Crystal & Symmetry & Case & Theory & Remark & Result \\
\hline
a-InGaO (In:Ga = 1:2) & - & O atom (neighbours Ga at 1.78 Å (which has 3 O), Ga at 1.88 Å (5 O), Ga at 2.01 Å (5 O); 2.45 Å from the defect) at an O vacancy holding one H (charge +1; as H on metal; the missing O was bonded to 2 Ga; nearest metals Ga at 1.8 Å, Ga at 2.0 Å, Ga at 2.7 Å, In at 3.3 Å and In at 3.6 Å) & HSE06 ΔSCF on r²SCAN geometries & not checked against measurements; a learned potential made the glass; without the cell's charged background, about 0.2 eV higher per unit of positive charge & ΔBE(O 1s) relative to the O mean in the defect-free film 0.22 eV \\
alpha-quartz GeO2 & P3121 & Y on Ge's site next to Y on Ge's site, charge 0, atom: O with 1 O at 1.47 Å, 1 Ge at 1.81 Å and 1 Y at 2.52 Å, part of the defect & HSE06 ΔSCF on r²SCAN geometries & such values missed their lab check & O 1s core-level shift (CLS) referenced to the ideal bulk crystal 1.82 eV \\
a-InZnO (In:Zn = 1:3) & - & O atom (of those within 4 Å) whose 1s level changes most at an O vacancy holding one H (charge +1) & HSE06 ΔSCF on r²SCAN geometries & not checked against measurements; a learned potential made the glass; without the cell's charged background, about 0.2 eV higher per unit of positive charge; some sites aren't minima in HSE06; some sites include a lasting rearrangement of the glass & ΔE$_B$(O 1s) relative to the O average in the defect-free film (mean of 21 sites) 0.22 eV; O 1s core-level shift (CLS) from the mean O 1s BE of the defect-free film, minimum across 21 sites -0.50 eV; XPS binding-energy shift of O 1s from the oxygen average in the defect-free film (highest value among 21 sites) 0.60 eV; site-averaged oxygen 1s core-electron binding energy shift (ΔCEBE) for the 4 sites bonded to 2 indium and 2 zinc atoms, relative to the oxygen mean in the defect-free film 0.21 eV; site-averaged oxygen 1s core-electron binding energy shift (ΔCEBE) for the 10 sites bonded to 1 indium and 3 zinc atoms, relative to the oxygen mean in the defect-free film 0.24 eV; O 1s core-level shift (CLS) averaged over the 4 sites with 4 Zn as bonded neighbours and referenced to the mean O binding energy in the defect-free film 0.30 eV \\
amorphous In-Ga-Zn-O (In:Ga:Zn = 3:2:1) & - & O atom (of a hydroxyl; neighbours Ga at 2.02 Å (which has 5 O), In at 2.17 Å (6 O), In at 2.21 Å (6 O); H at 0.994 Å; 0.99 Å from the defect) at interstitial H (charge +1; as a hydroxyl; nearest metals Ga at 2.4 Å, Ga at 2.6 Å, Ga at 2.6 Å, In at 2.6 Å and In at 2.9 Å) & HSE06 ΔSCF on r²SCAN geometries & a learned potential made the glass; without the cell's charged background, about 0.2 eV higher per unit of positive charge & ΔBE(O 1s) relative to the O mean in the defect-free film 1.88 eV \\
bare monoclinic-phase ZrO$_2$ (-111) substrate & - & O atom (bonded to C and Si, and to Zr of the surface) of intact adsorbed SiMe3(OMe), at a coverage of 0.75/nm² & PBEsol ΔSCF on r²SCAN+rVV10 geometries & not checked against measurements; at best metastable, as a reacted form is lower & core-level O 1s binding-energy shift (relative to O bonded to C and Si in gaseous SiMe3(OMe)) 0.47 eV \\
beta-Ga2O3 & C2/m & Ca on Ga's site next to Hf on Ga's site, charge 0, on the Ga site with 6 O at 1.94 to 2.07 Å, atom: O with 2 Ga at 1.86 to 2.02 Å, 1 Hf at 2.09 Å and 1 Ca at 2.35 Å, 2.1 Å from the defect & PBEsol ΔSCF on r²SCAN geometries & such values missed their lab check & oxygen 1s core-electron binding energy minus its value at the same site in the defect-free lattice -0.09 eV; O 1s core-level binding energy shift relative to the average over O sites in the perfect crystal 0.02 eV \\
a-GaZnO (Ga:Zn = 1:1) & - & O atom (neighbours Ga at 1.83 Å (which has 4 O), Zn at 1.89 Å (4 O), Zn at 1.90 Å (4 O)), defect-free, melt-quenched sample 3 & HSE06 ΔSCF on r²SCAN geometries & not checked against measurements; a learned potential made the glass & ΔBE(O 1s) relative to the O mean in the defect-free film -0.24 eV \\
clean diamond C(100)(2×1), symmetric-dimer reconstruction & - & O atom (bonded to Mo, and to C of the surface) of intact adsorbed MoO2Cl2, at a coverage of 0.99/nm² & PBEsol ΔSCF on r²SCAN+rVV10 geometries & not checked against measurements; partly dissociated, with a bond stretched by over 18% & O 1s XPS chemical shift referenced to the O atom bonded to Mo in the free MoO$_2$Cl$_2$ molecule -1.37 eV \\
non-crystalline InGaZnO$_4$ formed by cooling at 3 kelvin per picosecond & - & O atom (of a hydroxyl; neighbours Ga at 1.83 Å (which has 4 O), Zn at 1.97 Å (5 O); H at 1.002 Å; 1.0 Å from the defect) at interstitial H (charge -1; as a hydroxyl; nearest metals Ga at 2.4 Å, Zn at 2.4 Å, In at 2.5 Å, In at 2.8 Å and Ga at 3.3 Å) & r²SCAN ΔSCF & a learned potential made the glass; it may ionize in a larger cell; metals trap two of the electrons, and in HSE06 such forms are almost never as stable as charge +1; includes a lasting rearrangement of the glass; without the cell's charged background, about 0.2 eV higher per unit of positive charge & ΔBE(O 1s) relative to the O mean in the defect-free film 1.36 eV \\
amorphous Al$_2$O$_3$/amorphous InGaZn$_4$O$_7$ heterostructure & - & O atom (bonded to 1 H at 0.97 Å, 2 Al at 1.90 to 1.92 Å and 1 Zn at 2.22 Å; bonded to the added H; 0.4 Å into the amorphous Al2O3 from the interface) at N on O's site with added H (charge +5; spin moment 1 μB; 1.1 Å into the amorphous InGaZn4O7 from the interface) in a stack & HSE06 ΔSCF & atoms' shifts narrowly missed their lab check; one small model of the interface; the mean of any spin-split line; includes a wider rearrangement of the stack; atoms move off their sites & E$_B$(O 1s, with defect) − E$_B$(O 1s, same atom without defect) 2.79 eV \\
amorphous HfO$_2$/amorphous In$_3$GaZn$_2$O$_8$ heterostructure & - & added O atom (bonded to 1 Zn at 1.96 Å, 1 Hf at 2.08 Å and 1 In at 2.12 Å; 0.7 Å into the amorphous HfO2 from the interface) at interstitial O (charge -2; 0.7 Å into the amorphous HfO2 from the interface) in a stack & PBEsol ΔSCF on HSE06 geometries & atoms' shifts narrowly missed their lab check; one small model of the interface; includes a wider rearrangement of the stack & O 1s core-level shift with respect to the mean binding energy in the interior of a-HfO$_2$ without the defect -1.32 eV; initial-state contribution to the O 1s core-level shift relative to the mean line position inside defect-free amorphous HfO$_2$ -1.08 eV; core-hole relaxation contribution to the O 1s chemical shift vs. the defect-free a-HfO$_2$ interior average -0.24 eV \\
amorphous Si$_2$N$_2$O terminated with 1.7 NH$_2$, 3.4 OH and 3.4 NH per nm² & - & O atom (in CH3O3S, which has no bond to the surface; bonded to S; accepting an H bond from N, accepting an H bond from O; one of 3 alike) of reacted MeSO3H (split into CH3O3S (with no bond to the surface) and H (on N)), at a coverage of 0.85/nm² & r²SCAN ΔSCF on r²SCAN+rVV10 geometries & not checked against measurements; one small patch, and a learned potential made the glass; the surface is metastable, as it has a lower form; other products may be lower & O 1s binding energy shift relative to O bonded to S in gas-phase methanesulfonic acid -2.25 eV; initial-state part of the O 1s shift (relative to O bonded to S in gaseous MeSO3H) -0.93 eV; final-state (screening) part of the O 1s shift (relative to O bonded to S in gaseous MeSO3H) -1.32 eV \\
a-SiO$_2$ with 2.1 OSiMe3/nm² and 2.1 OH/nm² & - & O atom (in C7H6O; bonded to C, and to Si of the surface) of reacted benzaldehyde (turned into C8H9O (with CH3 from the slab, on Si)), at a coverage of 0.69/nm² & r²SCAN ΔSCF on r²SCAN+rVV10 geometries & not checked against measurements; one small patch, and a learned potential made the glass; the surface is metastable, as it has a lower form; other products may be lower & core-level O 1s binding-energy shift (relative to O bonded to C in gaseous benzaldehyde) -0.62 eV; initial-state part of the O 1s shift (relative to O bonded to C in gaseous benzaldehyde) -0.13 eV; final-state (screening) part of the O 1s shift (relative to O bonded to C in gaseous benzaldehyde) -0.49 eV \\
SiO$_2$/4H-SiC structure with polar interfaces & - & O atom (bonded to 3 Si at 1.89 to 1.92 Å; 0.3 Å from the defect's centre; 0.9 Å into the 4H-SiC from the interface at the Si face (0001) of 4H-SiC) at a C vacancy (charge +2; 1.3 Å into the 4H-SiC from the interface at the Si face (0001) of 4H-SiC) in a stack & HSE06 ΔSCF & atoms' shifts narrowly missed their lab check; one small model of the interface; atoms move off their sites & E$_B$(O 1s, with defect) − E$_B$(O 1s, same atom without defect) 2.40 eV \\
hydroxylated (001) surface of monoclinic HfO$_2$ with 7.6 bridging OH groups per nm² & - & O atom (bonded to O and Hf of the surface; accepting an H bond from O) of adsorbed atomic O, at a coverage of 0.95/nm² & HSE06 ΔSCF on r²SCAN+rVV10 geometries & not checked against measurements; less sure, as electrons probably drifted into a level that the hole pulls down & shift in O 1s core ionisation energy relative to oxygen attached to 2 H in H$_2$O gas -3.06 eV \\
monoclinic HfO$_2$(001)/amorphous SiO$_2$ stack & - & O atom (bonded to 1 Si at 1.64 Å and 2 Hf at 2.17 to 2.27 Å; 2.1 Å from the defect's centre; 0.1 Å into the monoclinic HfO2 from the interface) at an O vacancy (charge +2; 0.7 Å into the monoclinic HfO2 from the interface) in a stack & PBEsol ΔSCF on HSE06 geometries & atoms' shifts narrowly missed their lab check; one small model of the interface & shift in the oxygen 1s binding energy from its average in the interior of the monoclinic HfO$_2$ in the structure without the defect 1.85 eV; O 1s initial-state BE shift relative to the average for atoms inside pristine monoclinic HfO$_2$ 1.21 eV; final-state contribution to the O 1s core-level shift relative to the average line inside defect-free monoclinic HfO$_2$ 0.64 eV \\